First-principles data

* TiN (titanium(III) nitride) (space group Fm$\bar{3}$m), step edge parallel to [011] between (100) terraces, not reconstructed, height of one monolayer: LDA on rescaled PBEsol geometries (remark: the same calculation in r2SCAN+rVV10 missed its lab check) ratio of this step's formation energy per unit length to that of the step along [010] 1.49, isolated-step energy per unit length (extrapolated from terrace widths of 4.5 to 13.4 Å) 378.5 meV/Å